Computed values

compound, symmetry, system, functional, remark, result
rhombohedral KBiTe2, R-3m, "tellurium-site arsenic (AsTe), biaxial ε_∥ = -0.8% on (0001), doping level 1/14", LDA, -, total spin moment m_s of the cell 0.903 μB; largest on-site spin moment 0.078 μB
Y2Sc2AlPN4, Imm2, "neutral Sc vacancy (6-fold site), 30-atom cell", LAK, doubtful, total spin moment m_s of the cell 1 μB; largest on-site spin moment 0.262 μB
monoclinic In2Ga2AlP5, Cm, "neutral vacant phosphorus site (VP) (next to 2 Ga and 2 In), supercell of 30 atoms", LDA, doubtful, total spin moment m_s of the cell 0.000 μB; largest on-site spin moment 0.000 μB
ferroelectric NaNO2, -, "nitrogen-site carbon (CN), with 12.5% carbon", PBE, -, total spin moment m_s of the cell 1.001 μB; largest on-site spin moment 0.262 μB
trigonal CdZn7S8, P3m1, "cadmium-site lithium (LiCd), substituted fraction x = 1/4", LDA, "doubtful: the moment doesn't fit the electron count, so bands are partly filled on this k-mesh", total spin moment m_s of the cell 0.555 μB; largest on-site spin moment 0.101 μB
rhombohedral B6N5P, R3, "neutral boron antisite on the phosphorus site (BP), supercell of 48 atoms", PBEsol, -, total spin moment m_s of the cell 1.998 μB; largest on-site spin moment 0.475 μB
fluorite CaF2, -, "neutral vacant fluorine site (VF), supercell of 24 atoms", r2SCAN, -, total spin moment m_s of the cell 1 μB; largest on-site spin moment 0.030 μB
wurtzite AlN, P63mc, "C substituting for N, 1 in 18", PBE+D3, -, total spin moment m_s of the cell 1 μB; largest on-site spin moment 0.176 μB
tetragonal PbSi2N4, I-42d, "lead-site antimony (SbPb), substituted fraction x = 1/4", PBEsol, doubtful, total spin moment m_s of the cell 0.382 μB; largest on-site spin moment 0.063 μB
orthorhombic CsCu2I3, Cmcm, "iodine-site tellurium (TeI) (5-fold site), substituted fraction x = 1/12", PBE, -, total spin moment m_s of the cell 1 μB; largest on-site spin moment 0.158 μB
wolframite-type ScTaO4, P2/c, "Zr substituting for Sc, 1 in 4", AM05, -, total spin moment m_s of the cell 0.919 μB; largest on-site spin moment 0.154 μB
trigonal MgZnO2, P3m1, "neutral vacant zinc site (VZn), supercell of 36 atoms", PBE+D3(BJ), -, total spin moment m_s of the cell 2 μB; largest on-site spin moment 0.303 μB
rhombohedral GaAl4N5, R3m, "nitrogen-site oxygen (ON) (site 1 of 5), with 20% oxygen", r2SCAN, "doubtful: the moment doesn't fit the electron count, so bands are partly filled on this k-mesh", total spin moment m_s of the cell 0.532 μB; largest on-site spin moment 0.151 μB
orthorhombic Mg8O7N, Fmmm, near pair, r2SCAN, -, total spin moment m_s of the cell 2 μB; largest on-site spin moment 0.575 μB; pair binding energy (negative = bound) -0.744 eV
B6P, R-3m, "neutral P vacancy, 28-atom cell", PW91, -, total spin moment m_s of the cell 0.992 μB; largest on-site spin moment 0.244 μB
beta-RuP4, P-1, "neutral vacant phosphorus site (VP) (site 4 of 6), supercell of 30 atoms", PW91, doubtful, total spin moment m_s of the cell 0.107 μB; largest on-site spin moment 0.044 μB
SnGe3Si2N8, Pm, "neutral Ge vacancy (site 3 of 3), 28-atom cell", PBEsol, -, total spin moment m_s of the cell 4 μB; largest on-site spin moment 0.672 μB
trigonal SnSi5C6, P3m1, "carbon-site phosphorus (PC) (site 6 of 6), substituted fraction x = 1/24", LDA, doubtful, total spin moment m_s of the cell 0.001 μB; largest on-site spin moment 0.000 μB
rhombohedral MnBi2Te4, R-3m, "neutral tellurium antisite on the manganese site (TeMn), supercell of 28 atoms", LDA, "doubtful: the moment doesn't fit the electron count, so bands are partly filled on this k-mesh", total spin moment m_s of the cell 14.63 μB; largest on-site spin moment 4.494 μB
tetragonal KAlF4, P4/mbm, "neutral interstitial fluorine (F(i)), supercell of 24 atoms", r2SCAN, -, total spin moment m_s of the cell 1 μB; largest on-site spin moment 0.605 μB
cubic SrH2, Fm-3m, "neutral vacant hydrogen site (VH), supercell of 24 atoms", r2SCAN, "doubtful: the moment doesn't fit the electron count, so bands are partly filled on this k-mesh", total spin moment m_s of the cell 0.760 μB; largest on-site spin moment 0.021 μB
orthorhombic MgZnSiO4, Imma, "silicon-site indium (InSi), substituted fraction x = 1/8", r2SCAN, -, total spin moment m_s of the cell 0.999 μB; largest on-site spin moment 0.056 μB
α-Sr2VO4, I4/mmm, "vanadium-site bismuth (Bi(V)), substituted fraction x = 1/5", HSE06, -, total spin moment m_s of the cell 4.999 μB; largest on-site spin moment 0.758 μB
GeSi5N8, I-4, "C substituting for N (next to 1 Ge and 2 Si), 1 in 16", revPBE, -, total spin moment m_s of the cell 1 μB; largest on-site spin moment 0.521 μB